Compound  Space group  Functional  Remark  Result
orthorhombic AlB₃As₂P₂  Fmm2  HISS  -  calculated energy band gap 1.6 eV
monoclinic Bi₈PdRh₃  C2/m  r²SCAN+D3(BJ)-ATM  -  cell volume per atom 24 Å³/atom
Ta4Au  I4/m  vdW-DF3-opt2  -  density of states N(E) averaged over approximately EF ± 0.2 eV 0.847 states/eV per atom
orthorhombic KAlSeTe  I2₁2₁2₁  r2SCAN  without LO-TO splitting  ω_max(Γ) 371 cm^-1